DFT results

Formula  Space group  System  Method  Remark  E_form [eV]
Al₃BGa₂N₆  R3  point defect Al_B⁰, 48-atom supercell, referenced to the pure elements  optB88-vdW  doubtful: it includes the strain energy of another functional's geometry  -1.4
As₁₂Fe₄Pr  Im3̄  point defect V_As⁰, 34-atom supercell, referenced to the pure elements  MACE-MPA-0+D3(BJ) (machine-learned potential)  -  3.0